Calculated properties

cubic Rh (rhodium) [Fm$\bar{3}$m], indium as a solute on the (111) face, vicinal (332) face without reconstruction, 12.3 Å terraces separated by close-packed B ledges (triangular microfacets), one In solute per 8.0 Å of ledge, incorporated in place of an edge Rh atom / GGA-PBEsol (remark: converged only to about 0.04 eV) / work function change relative to the clean surface: -0.02 eV
Br/Si(100)-(2×1) (two Br per dimer, one on each atom), one impact of a neutral 50 eV Ar atom, incident at 30° from the normal, on a line that passes 1.73 Å from Br 2.1 Å above the top and 1.54 Å from Si 1.2 Å below the top, slab at 0 K, at the moment of the greatest force on the projectile / r²SCAN molecular dynamics (remark: one trajectory, not a mean) / force on the bombarding species: 57.8 eV/Å / internuclear distance between the projectile and the closest Si atom: 1.43 Å / E$_{kin}$,proj: 9.96 eV
gas-phase reaction Ta(OH)I$_{4}$ + H$_{2}$O → Ta(OH)$_{2}$I$_{3}$ + HI / ωB97M-V//ωB97X-D3(BJ) / Eckart tunneling coefficient of the highest-lying transition state at 100 °C: 1.3 / Eckart tunneling coefficient of the highest-lying transition state at 200 °C: 1.2 / Eckart tunneling coefficient of the highest-lying transition state at 300 °C: 1.1 / Eckart tunneling coefficient of the highest-lying transition state at 400 °C: 1.1
fully NH-covered TiN(111), with NH on the N sites that continue the bulk lattice, C atom (bonded to H, O and 2 C) of intact adsorbed AlMe2(OiPr), at a coverage of 1.08/nm² / PBEsol ΔSCF on r²SCAN+rVV10 geometries (remark: not checked against measurements; an idealized termination; the hole is probably overscreened in this small cell) / core-level C 1s binding-energy shift (relative to C bonded to H, O and 2 C in gaseous AlMe2(OiPr), after adding the adsorbate-free surface's work function): -2.28 eV
a-In–Ga–Zn–O with cation ratio In:Ga:Zn = 4:2:3, O atom (neighbours Ga at 1.80 Å (which has 4 O), Zn at 2.08 Å (4 O), In at 2.12 Å (5 O)), defect-free quenched configuration #6, spectral broadening 1 eV, measured ZnO peak used as the energy calibration standard / LAK with a full core hole on r²SCAN geometries (remark: not checked against measurements; a learned potential made the glass) / peak absorption cross section at the oxygen K edge (1st peak out of 2): 1.13 Mb / O K-edge XANES peak height (absolute cross section, 2nd of 2 peaks): 0.37 Mb
N at the (210)[001] Σ5 STGB of bcc W, interstitial dopant, areal concentration 1.11×10¹⁸ m⁻² / r²SCAN + Landauer transport (remark: this method missed its lab check on pure metals' clean boundaries; the functionals differ widely on the added resistance; may not be converged) / solute-induced increase in specific grain boundary resistance: -0.030 fΩ m² / specific resistance: 1.39 fΩ m² / mean electron reflection probability: 54.2 % / area-normalized Landauer conductance: 0.3901 ×10¹⁵ S/m²
dissociation of adsorbed AlClI$_{2}$ into AlClI* and I* on Al-terminated ZrAl$_{3}$(110) (D0₂₃ structure) / harmonic transition-state theory on rev-vdW-DF2 (remark: this method missed its lab check on barriers; the saddle is mainly another motion than the bond's breaking) / lg(k$_{fwd}$/s⁻¹) at 200 °C: 12.0 / lg(k$_{fwd}$/s⁻¹) at 300 °C: 12.1 / lg(k$_{fwd}$/s⁻¹) at 400 °C: 12.1 / log10 of the reverse rate constant in s⁻¹ at 300 °C, per site at unit coverages: 10.4 / base-10 logarithm of the reactive sticking coefficient at 300 °C: 0.0
a-In-Ga-O (cation ratio In:Ga = 1:5), O atom (bonded to 1 In and 2 Ga; 2.72 Å from the defect) at an O vacancy (charge 0; the missing O was bonded to 1 In and 2 Ga; nearest metals Ga at 1.6 Å, Ga at 2.1 Å, In at 2.2 Å, Ga at 3.0 Å and Ga at 3.3 Å) / HSE06 on r²SCAN geometries (remark: such values missed their lab check; a learned potential made the glass) / ¹⁷O quadrupole coupling constant (C_Q): -4.64 MHz